Relaxed structures from a DFT study of these cases:
- rutile TiO2 with 1 In for Ti and 1 interstitial H in 16 formula units; lowest arrangement found, stress-free
- anatase TiO2 with 1 In for Ti and 1 interstitial H in 16 formula units; lowest arrangement found, stress-free

They can include metastable forms, forms that only their symmetry keeps from distorting, and reference structures, such as a clean host or a free molecule. Many lattices were held, and may come from another functional. Learned potentials proposed many of the starting structures, and made any amorphous part.

A crystal, started in the rutile structure (1 H, 1 In, 32 O and 15 Ti atoms), loosely relaxed in PBEsol with the lattice free:
49
Lattice="4.6398 4.574 5.9213 4.6482 4.5751 -5.9287 -4.6703 4.6057 -5.9222" pbc="T T T"
Ti -0.006 9.191 -11.827
O 0.864 8.243 -10.383
O 1.456 10.545 -8.907
Ti -2.139 6.86 -7.442
Ti 2.168 6.896 -7.417
O 0.849 8.252 -7.42
Ti 2.399 11.495 -7.437
O 3.19 7.8 -5.952
O -3.21 5.961 -5.934
O 1.444 5.957 -5.92
O 1.417 10.55 -5.929
Ti 4.582 9.288 -5.805
O 0.931 3.622 -4.587
O -0.934 5.585 -4.628
O 3.8 5.51 -4.455
Ti -2.333 6.856 -4.513
Ti 2.31 6.958 -4.49
O 5.525 8.247 -4.45
O 0.883 8.272 -4.463
O 3.754 10.095 -4.412
O -1.536 3.152 -2.976
O 3.194 3.236 -2.967
In -0.03 4.631 -2.974
Ti 4.655 4.676 -2.962
O 1.526 6.016 -2.97
O 3.224 7.811 -2.974
Ti 4.71 9.057 -2.963
O 6.059 10.506 -2.975
O 1.431 10.562 -2.979
O 3.799 5.521 -1.499
Ti 2.285 6.904 -1.512
O 5.539 8.229 -1.495
O 0.885 8.267 -1.495
O 3.777 10.066 -1.513
O 0.795 3.433 -1.374
H 0.166 2.662 -1.336
O -0.945 5.569 -1.337
O 1.432 5.924 -0.055
O 3.2 3.235 -0.044
Ti 4.663 4.65 0.029
O 3.2 7.78 0.011
O 7.868 7.801 -0.015
Ti 4.622 9.122 -0.03
O 3.757 5.482 1.475
Ti 2.282 6.908 1.485
Ti 6.903 6.896 1.457
O 3.239 3.194 2.955
Ti 4.651 4.623 2.991
O 3.813 5.542 4.429

A crystal, started in the rutile structure (1 H, 1 In, 32 O and 15 Ti atoms), loosely relaxed in PBEsol with the lattice free:
49
Lattice="4.5667 4.6302 5.9361 4.5605 4.6346 -5.9347 -4.6231 4.6911 -5.9395" pbc="T T T"
O 0.894 8.449 -10.384
O -1.421 7.882 -8.921
Ti -2.336 6.944 -7.503
Ti 2.195 7.13 -7.412
O 0.883 8.431 -7.415
Ti 2.316 11.441 -7.353
O -1.378 7.923 -6.084
Ti 4.544 4.698 -5.95
Ti -0.123 4.66 -5.898
O 1.355 6.11 -5.933
O 3.17 7.875 -5.921
O 3.158 12.49 -5.913
O 0.923 3.758 -4.454
Ti 2.151 7.016 -4.488
O 3.602 10.207 -4.475
O -0.864 5.48 -4.43
O 3.671 5.538 -4.448
O 0.846 8.396 -4.445
O 5.396 8.494 -4.432
Ti 4.394 9.36 -3.06
O -1.367 3.216 -2.972
Ti 0.055 4.596 -2.976
Ti 4.507 4.709 -2.969
O 1.376 6.079 -2.964
O 5.891 10.767 -2.963
O 3.18 7.888 -2.949
O 5.882 6.02 -2.798
O -1.347 7.897 -2.8
O 0.918 3.753 -1.472
O -0.903 5.505 -1.492
O 3.635 5.523 -1.481
Ti 2.196 7.056 -1.492
O 0.897 8.409 -1.47
O 5.641 8.507 -1.481
H 6.429 9.116 -1.512
O 3.63 10.17 -1.464
O 1.322 1.383 -0.145
Ti 0.053 4.618 -0.015
Ti 4.444 4.634 -0.001
O 1.355 6.105 0.006
O 5.942 6.058 0.028
O 3.221 7.851 -0.015
In 2.277 2.319 1.5
O 3.624 5.482 1.499
Ti 2.147 7.018 1.522
Ti 6.834 6.998 1.459
Ti 4.481 4.611 2.965
O 5.946 6.051 2.957
O 3.587 5.471 4.464

A crystal, started in the rutile structure (1 H, 1 In, 32 O and 15 Ti atoms), loosely relaxed in PBEsol with the lattice free:
49
Lattice="4.6087 4.6816 5.9345 4.6007 4.6793 -5.9265 -4.5766 4.6473 -5.9327" pbc="T T T"
O 0.927 8.434 -10.36
O -1.324 7.786 -8.886
Ti 2.409 7.034 -7.388
O 0.895 8.461 -7.384
Ti 2.369 11.642 -7.342
O 1.294 6.07 -6.09
O 3.248 7.949 -6.048
Ti -4.519 4.614 -5.865
Ti 0.015 4.755 -5.947
Ti 0.05 9.342 -5.948
O 3.225 12.523 -5.904
Ti 4.569 9.378 -5.848
O 0.917 3.79 -4.424
O 3.699 5.474 -4.438
O -0.911 5.557 -4.433
Ti -2.221 6.988 -4.408
In 2.231 6.976 -4.436
O 5.475 8.429 -4.429
O 0.811 8.516 -4.434
O 3.631 10.169 -4.432
O -1.411 3.205 -2.967
O 5.956 6.118 -2.953
O 5.777 10.902 -2.966
H 4.984 11.506 -2.962
Ti 0.047 4.629 -2.923
Ti 4.608 4.794 -2.926
Ti 4.534 9.133 -2.907
O 1.285 6.041 -2.792
O 3.216 7.886 -2.807
O 0.907 3.744 -1.476
O -0.946 5.541 -1.459
O 3.634 5.556 -1.475
O 0.883 8.432 -1.486
O 5.508 8.438 -1.462
O 3.643 10.189 -1.471
Ti 2.264 2.334 -1.427
Ti 2.201 6.965 -1.413
O 1.355 1.415 0.011
O 3.164 3.219 0.016
O 1.35 6.112 0.045
O 5.93 6.132 0.021
O 3.189 7.885 0.012
Ti 2.405 7.049 1.438
O 3.589 5.58 1.532
Ti 6.884 7.04 1.547
O 3.17 3.221 2.984
Ti 4.57 4.737 2.992
O 5.928 6.13 2.977
O 3.622 5.566 4.454

A crystal, started in the rutile structure (1 H, 1 In, 32 O and 15 Ti atoms), loosely relaxed in PBEsol with the lattice free:
49
Lattice="4.5782 4.6472 5.9304 4.5772 4.6481 -5.9303 -4.6063 4.6761 -5.9311" pbc="T T T"
O 0.905 8.43 -10.359
O -1.358 7.945 -9.047
Ti 2.238 7.192 -7.415
O 0.85 8.451 -7.418
Ti 2.267 11.544 -7.417
O 3.178 12.521 -5.955
Ti -4.446 4.642 -5.865
Ti 0.001 4.665 -5.911
O 1.372 6.124 -5.938
O 3.183 7.887 -5.941
O -1.357 7.944 -5.791
O 3.648 5.542 -4.456
O -0.933 5.56 -4.475
Ti 2.305 6.908 -4.485
O 0.906 8.431 -4.478
O 5.488 8.435 -4.471
Ti 2.306 11.657 -4.546
O 0.907 3.789 -4.436
Ti -2.281 7.018 -4.359
O 3.644 10.209 -4.438
O -1.395 3.238 -2.963
Ti 4.494 4.645 -2.979
Ti 0.041 4.702 -2.967
O 1.359 6.135 -2.974
O 5.937 6.091 -2.96
O -1.398 7.872 -2.954
O 3.216 7.86 -2.962
Ti 0.133 9.288 -3.039
O 5.95 10.77 -2.966
Ti 4.6 9.293 -2.93
In 2.286 2.327 -1.487
O 0.843 3.874 -1.485
O 3.627 5.529 -1.487
O -0.954 5.57 -1.489
Ti 2.339 7.042 -1.483
O 0.928 8.468 -1.488
O 5.573 8.462 -1.491
H 7.321 9.466 -1.484
O 3.715 10.121 -1.486
Ti 4.493 4.645 0.008
Ti 0.029 4.711 0.042
O 1.36 6.134 0
O 5.936 6.092 -0.017
O 3.215 7.861 -0.012
O 1.288 1.399 0.124
O 3.649 5.541 1.482
Ti 2.303 6.907 1.517
O 5.866 6.048 2.831
O 3.515 5.447 4.443

A crystal, started in the rutile structure (1 H, 1 In, 32 O and 15 Ti atoms), relaxed in PBEsol with the lattice free:
49
Lattice="4.5622 4.6415 5.93 4.5664 4.6388 -5.9311 -4.6067 4.6834 -5.9279" pbc="T T T"
O 0.892 8.419 -10.402
O -1.401 7.827 -8.902
Ti -0.012 9.284 -8.86
Ti 2.243 6.979 -7.375
O 0.899 8.392 -7.428
Ti -0.154 4.709 -5.973
O 1.339 6.101 -5.952
O 3.185 7.852 -5.955
Ti 4.56 4.65 -5.871
O -1.409 7.848 -5.945
O 3.145 12.492 -5.933
O 1.067 3.847 -4.472
H 1.847 4.465 -4.452
O -0.97 5.551 -4.454
Ti 2.224 7.074 -4.5
O 5.491 8.382 -4.455
O 3.632 10.155 -4.452
O 3.588 5.453 -4.446
O 0.877 8.432 -4.445
Ti 2.282 11.424 -4.447
O 1.276 6.05 -3.128
O 3.256 7.893 -3.121
O -1.358 3.226 -2.963
O 5.938 6.048 -2.974
O -1.44 7.879 -2.963
Ti 4.571 9.238 -2.955
O 5.926 10.722 -2.961
Ti -0.099 4.783 -2.909
Ti 2.258 2.403 -1.516
O 0.92 3.798 -1.498
O 3.708 5.429 -1.49
O -0.918 5.57 -1.461
In 2.268 6.978 -1.484
O 5.447 8.394 -1.482
O 0.805 8.501 -1.488
O 3.603 10.154 -1.515
Ti 6.831 7.036 -1.444
O 1.346 1.442 -0.007
Ti 4.515 4.607 0.039
Ti 0.082 4.67 0.011
O 5.941 6.052 -0.014
O 1.309 6.038 0.148
O 3.277 7.903 0.16
Ti 2.222 2.27 1.49
O 3.641 5.511 1.455
Ti 2.281 6.986 1.577
Ti 4.496 4.639 3.041
O 5.91 6.083 2.958
O 3.611 5.534 4.444

A crystal, started in the rutile structure (1 H, 1 In, 32 O and 15 Ti atoms), relaxed in r2SCAN+rVV10 with the lattice free:
49
Lattice="4.5551 4.6314 5.9495 4.5574 4.6301 -5.9502 -4.5991 4.6741 -5.9484" pbc="T T T"
O 0.889 8.405 -10.43
O -1.397 7.815 -8.93
Ti -0.017 9.273 -8.915
Ti 2.239 6.965 -7.406
O 0.899 8.379 -7.444
Ti -0.152 4.705 -5.996
O 1.335 6.087 -5.966
O -1.406 7.832 -5.961
O 3.182 7.838 -5.969
Ti 4.552 4.636 -5.914
O 3.138 12.47 -5.949
O 1.055 3.832 -4.481
H 1.823 4.439 -4.463
O -0.971 5.542 -4.467
O 3.591 5.453 -4.453
Ti 2.227 7.056 -4.512
O 0.878 8.416 -4.454
O 5.484 8.368 -4.465
O 3.624 10.135 -4.463
Ti 2.282 11.404 -4.467
O 1.275 6.038 -3.13
O 3.246 7.878 -3.122
O -1.355 3.218 -2.97
O 5.927 6.041 -2.978
O -1.434 7.863 -2.969
Ti 4.565 9.218 -2.971
O 5.911 10.703 -2.965
Ti -0.1 4.773 -2.919
Ti 2.256 2.389 -1.526
O 0.921 3.792 -1.5
O 3.699 5.419 -1.492
O -0.919 5.56 -1.465
In 2.263 6.963 -1.486
Ti 6.816 7.016 -1.455
O 5.436 8.377 -1.484
O 0.807 8.485 -1.49
O 3.589 10.136 -1.515
O 1.342 1.442 -0.003
Ti 4.517 4.593 0.013
Ti 0.078 4.654 0.007
O 5.929 6.039 -0.008
O 1.305 6.029 0.147
O 3.27 7.885 0.159
Ti 2.226 2.267 1.487
O 3.634 5.498 1.466
Ti 2.283 6.965 1.572
Ti 4.492 4.628 3.028
O 5.9 6.073 2.968
O 3.606 5.521 4.462

A crystal, started in the rutile structure (1 H, 1 In, 32 O and 15 Ti atoms), relaxed in LDA with the lattice free:
49
Lattice="4.5096 4.6093 5.8851 4.5122 4.6083 -5.8863 -4.5477 4.6469 -5.8843" pbc="T T T"
O 0.891 8.372 -10.321
O -1.368 7.761 -8.836
Ti -0.017 9.213 -8.82
O 0.897 8.343 -7.362
Ti 2.231 6.925 -7.333
Ti 4.498 4.608 -5.863
Ti -0.127 4.681 -5.93
O 1.311 6.067 -5.902
O -1.379 7.779 -5.893
O 3.165 7.794 -5.905
Ti -0.073 9.214 -5.878
O 3.121 12.395 -5.883
Ti 2.215 7.012 -4.462
O 1.079 3.84 -4.43
H 1.874 4.452 -4.409
O 3.511 5.403 -4.403
O -0.969 5.501 -4.418
Ti -2.342 6.9 -4.413
O 5.441 8.334 -4.417
O 0.877 8.381 -4.4
O 3.581 10.077 -4.414
Ti 2.258 11.357 -4.419
O 1.247 6.023 -3.097
O 3.231 7.83 -3.093
O -1.33 3.196 -2.932
Ti -0.089 4.739 -2.889
O 5.852 6.016 -2.943
O -1.408 7.812 -2.941
Ti 4.526 9.181 -2.939
O 5.845 10.659 -2.931
Ti 2.232 2.363 -1.502
O 0.921 3.779 -1.487
O 3.645 5.382 -1.478
In 2.246 6.933 -1.467
O 5.395 8.345 -1.464
O 0.81 8.448 -1.473
O 3.547 10.08 -1.5
O -0.919 5.523 -1.444
Ti 6.748 6.969 -1.446
O 1.31 1.441 -0.007
Ti 0.072 4.626 0.007
O 5.853 6.018 -0.011
O 1.283 6.008 0.153
O 3.259 7.839 0.167
O 3.586 5.466 1.45
Ti 2.26 6.934 1.548
O 5.824 6.052 2.938
Ti 4.447 4.604 2.974
O 3.556 5.486 4.414
